DFT results

Cl2H4MnO2 in C2/m, +3% axial strain in the [001] direction by GGA-PBEsol (remark: not the ground state; doubtful) => reciprocal of the direction-averaged inverse hole effective mass 1.833 mₑ